Calculated properties

Compound & Symmetry & Case & Method & Result & experimental value \\
\hline
Lu2Ba2S5 & Ima2 & - & DFT-r2SCAN & computed lowest direct band-gap energy E_dir 2.425 eV & - \\
Al3InBAs5 & R3m & - & DFT-HSE06 & computed lowest direct band-gap energy E_dir 0.296 eV & - \\
CuRb2Cs3SbP & R3m & - & evGW@r2SCAN & computed lowest direct band-gap energy E_dir 2.440 eV & - \\
C5H5NO3 & Pnma & under 1 GPa pressure & rev-vdW-DF2 & computed lowest direct band-gap energy E_dir 3.776 eV & - \\
BAl2P2As & P3m1 & - & DFT-HSE06 & computed lowest direct band-gap energy E_dir 1.772 eV; harmonic average of the effective mass of holes over crystal directions 0.339 m0 & - \\
BeRbP & P63/mmc & - & DFT-HSE06 & computed lowest direct band-gap energy E_dir 1.675 eV; G_Hill 35.15 GPa; Hill-averaged Young's modulus 84.20 GPa; single-crystal elastic constant C11 128.0 GPa; single-crystal elastic constant C12 28.39 GPa; single-crystal elastic constant C13 7.70 GPa & - \\
C10H24P2O4 & C2/m & - & HSE06+D3(BJ) & computed lowest direct band-gap energy E_dir 5.067 eV & - \\
ZrSiO4 & Cmmm & - & DFT (LDA) & computed lowest direct band-gap energy E_dir 1.357 eV & - \\
C3H5N9 & P-1 & - & rVV10 & computed lowest direct band-gap energy E_dir 3.178 eV & - \\
Ge2N2O & Cmc21 & - & PBE0@PBE & computed lowest direct band-gap energy E_dir 5.168 eV & - \\
Al2Sr3O6 & I4/mmm & (100) biaxial strain, ε∥ = +2.4%, ε⊥ = 0 & MS0 & computed lowest direct band-gap energy E_dir 2.800 eV & unstrained Al2Sr3O6 (Pa-3): band gap = 6.3 eV \\
CdSrPBr & R3m & - & DFT-HSE06 & computed lowest direct band-gap energy E_dir 2.032 eV & - \\
PbIn2CaCl6 & R3 & - & DFT-HSE06 & computed lowest direct band-gap energy E_dir 4.453 eV; harmonic average of the effective mass of holes over crystal directions 3.286 m0 & - \\
C2Cl4N3P & Cmcm & under 1.5 GPa pressure & r2SCAN+D3(BJ) & computed lowest direct band-gap energy E_dir 3.845 eV & - \\
Ca2CdAsBi & Cmc21 & - & DFT-HSE06 & computed lowest direct band-gap energy E_dir 0.842 eV & - \\
C8H18N2O4 & C2/m & - & HSE12 & computed lowest direct band-gap energy E_dir 7.452 eV & - \\
InScSi2O7 & Imma & - & DFT-HSE06 & computed lowest direct band-gap energy E_dir 5.264 eV & - \\
CdSiF6 & R-3 & - & DD-r2SCANH & computed lowest direct band-gap energy E_dir 11.28 eV & - \\
Mg3ZnPb2S4Se2 & P1 & +0.75% biaxial strain in the (001) plane & TPSSh & computed lowest direct band-gap energy E_dir 2.758 eV & - \\
Al2Ga4N5P & Cm & under 4 GPa pressure & DFT-HSE06 & computed lowest direct band-gap energy E_dir 1.136 eV; median energy of optical excitations 7.952 eV & - \\
CaPdCl4 & I4/mcm & - & DFT-r2SCAN & computed lowest direct band-gap energy E_dir 1.057 eV & - \\
Al4CO4 & Cmc21 & biaxially strained by +1% in the (001) plane & DFT-HSE06 & computed lowest direct band-gap energy E_dir 5.237 eV; E(ε) − E(0) 2.069 meV/atom; average in-plane stress (σxx + σyy)/2 (tensile > 0) 2.578 GPa & - \\
NbSr3N3 & Cmcm & - & WC & computed lowest direct band-gap energy E_dir 1.169 eV & - \\
ordered Hg0.25Cd0.75S0.75Te0.25 & P3m1 & in the HgZn3S3Te lattice & TASK & computed lowest direct band-gap energy E_dir 0.426 eV & - \\